Calculated properties

ScPdPt6 (space group P4/mmm)
functional: r²SCAN
minimum palladium–platinum bond distance d_min: 2.78 angstrom
shortest Pt–Pt distance: 2.78 angstrom
minimum scandium–platinum bond distance d_min: 2.78 angstrom

Na2AcScTe4 (space group P2/m)
functional: r2SCAN+rVV10
mean Bader charge on sodium atoms: 0.86 e
mean Bader charge on scandium atoms: 1.74 e
mean Bader charge on actinium atoms: 1.88 e
mean Bader charge on tellurium atoms: -1.33 e